amorphous InGaZnO4, Ga atom (bonded to 5 O; to 6 O without the defect; 2.54 Å from the defect) at an O vacancy (charge 0; the missing O was bonded to 1 In, 2 Ga and 1 Zn; nearest metals In at 1.6 Å, Zn at 2.0 Å, Ga at 2.3 Å, Ga at 2.5 Å and Ga at 2.8 Å) | LAK on r2SCAN geometries (remark: such values missed their lab check; a learned potential made the glass) | ⁷¹Ga quadrupole coupling C_Q (eQV_zz/h): -17.5 MHz